DFT results

Q: What does revPBE give for Mg<sub>7</sub>Li (No. 187) (remark: doubtful: it includes the strain energy of another functional's geometry)?
A: The mixing enthalpy (reference states: Mg and Li, both in space group P63/mmc) is -15.36 meV atom⁻¹.